Simulation summary

Within DFT-PBEsol, V_Ni^0 (4-fold site) in tetragonal CuNi5Te8 [I-4m2, tetragonal] (supercell size: 28 atoms) is found to have a density of states N(E) averaged over approximately EF ± 0.4 eV of 0.602 states/eV per atom.
Fe_Co in orthorhombic Zr2CoNiSb2 [Fdd2, orthorhombic] (substituted fraction x = 1/4) was studied in DFT-r2SCAN, where its density of states N(E) averaged over approximately EF ± 0.4 eV equals 0.413 states/eV per atom.
Sc_Ti in tetragonal Ag2CuTiS4 [I-42m, tetragonal] (substituted fraction x = 1/4) was studied in DFT (LDA), where its density of states N(E) averaged over approximately EF ± 0.4 eV equals 0.614 states/eV per atom.
Within DFT-PBEsol, tetragonal Pt2CuIn [I4/mmm, tetragonal] is found to have a density of states N(E) averaged over approximately EF ± 0.4 eV of 0.298 states/eV per atom.
Cu5Ge [R32] was studied in DFT (LDA), where its density of states N(E) averaged over approximately EF ± 0.4 eV equals 0.263 states/eV per atom.
orthorhombic NbWV2S8 [Pmm2, orthorhombic] was studied in DFT (LDA), where its density of states N(E) averaged over approximately EF ± 0.4 eV equals 0.641 states/eV per atom, its electron spin polarization in an energy window around EF equals -0.59 % and its maximum spin magnetic moment on a single atom equals 0.383 μ_B.
V_O^0 (site 2 of 3) in monoclinic SrIrZnO5 [C2/c, monoclinic] (supercell size: 32 atoms) was studied in r2SCAN+D3(BJ) (remark: doubtful: the cells may be in different spin or electronic states, so their differences needn't come from the stated change), where its density of states N(E) averaged over approximately EF ± 0.4 eV equals 0.285 states/eV per atom, its electron spin polarization in an energy window around EF equals -47.99 %, its cell spin magnetic moment equals 7.994 μ_B and its maximum spin magnetic moment on a single atom equals 1.140 μ_B.
Within r2SCAN+rVV10, monoclinic Ni2CuTe6 [C2/m, monoclinic] is found to have a density of states N(E) averaged over approximately EF ± 0.4 eV of 0.540 states/eV per atom.
Within DFT-r2SCAN, In_Ni^0 in tetragonal NiAgIn4 [P4/mmm, tetragonal] (supercell size: 24 atoms) is found to have a density of states N(E) averaged over approximately EF ± 0.4 eV of 0.340 states/eV per atom.
V_Mo^0 in cubic TaMoFe4 [F-43m, cubic] (supercell size: 24 atoms) was studied in TASK, where its density of states N(E) averaged over approximately EF ± 0.4 eV equals 0.674 states/eV per atom, its electron spin polarization in an energy window around EF equals 18.44 %, its cell spin magnetic moment equals 36.7 μ_B and its maximum spin magnetic moment on a single atom equals 2.576 μ_B.
rhombohedral Co2NiAl5 [R-3m, rhombohedral] was studied in DFT-r2SCAN, where its density of states N(E) averaged over approximately EF ± 0.4 eV equals 0.624 states/eV per atom, its electron spin polarization in an energy window around EF equals -47.33 % and its maximum spin magnetic moment on a single atom equals 1.779 μ_B.
Within SOGGA, Co_Ru in tetragonal YMnRuC2 [I-4m2, tetragonal] (substituted fraction x = 1/5) is found to have a density of states N(E) averaged over approximately EF ± 0.4 eV of 0.604 states/eV per atom, an electron spin polarization in an energy window around EF of -15.88 % and a maximum spin magnetic moment on a single atom of 1.365 μ_B.
monoclinic ordered Mg1.75Cd0.25Rh [C2/m, monoclinic] (closely spaced dopants) was studied in DFT-r2SCAN, where its density of states N(E) averaged over approximately EF ± 0.4 eV equals 0.373 states/eV per atom and its defect–defect interaction energy (negative if attractive) equals -0.009 eV.
Within DFT-r2SCAN, rhombohedral Nb3WC4 [R-3m, rhombohedral] is found to have a density of states N(E) averaged over approximately EF ± 0.4 eV of 0.363 states/eV per atom.
Au6InSb [Pmm2] was studied in DFT-HSE06, where its density of states N(E) averaged over approximately EF ± 0.4 eV equals 0.229 states/eV per atom.
trigonal ordered HfSe1.75Te0.25 [P3m1, trigonal] was studied in optB88-vdW, where its density of states N(E) averaged over approximately EF ± 0.4 eV equals 0.173 states/eV per atom.
orthorhombic LaZnSi [Cmcm, orthorhombic] was studied in r2SCAN+SOC, where its density of states N(E) averaged over approximately EF ± 0.4 eV equals 0.560 states/eV per atom.
Within r2SCAN+SOC, V_Ru^0 (site 1 of 3) in tetragonal TiRu5Al4 [P4/mmm, tetragonal] (supercell size: 40 atoms) (remark: doubtful) is found to have a density of states N(E) averaged over approximately EF ± 0.4 eV of 0.591 states/eV per atom.
Within rVV10, Hf3Si [I-4] is found to have a density of states N(E) averaged over approximately EF ± 0.4 eV of 0.883 states/eV per atom.
Within optB88-vdW, V_Pt^0 in tetragonal Zr2PtGe2 [P4/mbm, tetragonal] (supercell size: 30 atoms) (remark: doubtful: the average over energy may be far from the value at the Fermi level itself, and can even change the other way) is found to have a density of states N(E) averaged over approximately EF ± 0.4 eV of 0.542 states/eV per atom.
Within AM05, Cd_Ag (site 2 of 2) in tetragonal AuAg2GeSe4 [I-4, tetragonal] (substituted fraction x = 1/8) is found to have a density of states N(E) averaged over approximately EF ± 0.4 eV of 0.467 states/eV per atom.
Within HISS, a neutral In-on-Fe antisite in FeNi2InC [P4/mmm] (30-atom cell) (remark: not the ground state) is found to have a density of states N(E) averaged over approximately EF ± 0.4 eV of 0.185 states/eV per atom, an electron spin polarization in an energy window around EF of 1.36 %, a cell spin magnetic moment of 12.41 μ_B and a maximum spin magnetic moment on a single atom of 2.660 μ_B.
W substituting for Mo in Mo2AsP [P-6m2] (1 in 18) was studied in DFT-PBEsol, where its density of states N(E) averaged over approximately EF ± 0.4 eV equals 0.436 states/eV per atom.
YAgPd4Bi2 [P4/mmm] was studied in DFT (LDA), where its density of states N(E) averaged over approximately EF ± 0.4 eV equals 0.490 states/eV per atom.